{"compound": "InAl3N4", "space_group": "R3m", "method": "PET-OMAD-S (machine-learned potential)", "arithmetic mean of the Voigt and Reuss shear moduli [GPa]": 91.61, "Hill Young's modulus EH [GPa]": 233.9, "elastic stiffness c11 [GPa]": 313.7, "elastic stiffness c12 [GPa]": 110.5, "elastic stiffness c13 [GPa]": 84.66, "elastic stiffness c33 [GPa]": 388.6}
{"compound": "Ti3Mo5", "space_group": "P4/mmm", "method": "EAM (force field)", "arithmetic mean of the Voigt and Reuss shear moduli [GPa]": 93.46, "Hill Young's modulus EH [GPa]": 241.7, "elastic stiffness c11 [GPa]": 313.6, "elastic stiffness c12 [GPa]": 142.8, "elastic stiffness c13 [GPa]": 140.7, "elastic stiffness c33 [GPa]": 280.5}